monoclinic Ge$_2$BiSb$_3$Te$_4$Se$_4$ (Cm, No. 8) by PET-OMat-S (machine-learned potential) (remark: doubtful: the cell and its end members may not have kept one structure) => energy of mixing from Ge2BiSb3Te8 and Ge2BiSb3Se8 in the Cm structure 26.90 meV/atom